Sn₂NaKI₆ (space group No. 146) by r2SCAN+rVV10 => 3p-projected electron count per K site in the occupied bands 6.0, band center ε_3p − E_VBM of occupied K states -14.02 eV, 5s-projected electron count per Sn site in the occupied bands 1.9, band center ε_5s − E_VBM of occupied Sn states -6.09 eV, 5p-projected electron count per Sn site in the occupied bands 1.7, 5p-projected electron count per I site in the occupied bands 5.4
InZnSr₂O₅ (space group No. 36) by HSE06 => largest absolute integrated magnetization in any O atomic sphere 0.54 μ_B